Simulation summary

6-layer WS2 (stacking AbA/CaC/AbA/CaC/AbA/BcB) (stacking listed bottom to top, anions in uppercase) was studied in HSE06 on r2SCAN+rVV10 geometries (remark: not checked against measurements), where its layer 5 character of the conduction-band minimum (bottom layer = 1) equals 0.00 % and its layer 6 character of the conduction-band minimum (bottom layer = 1) equals 0.00 %.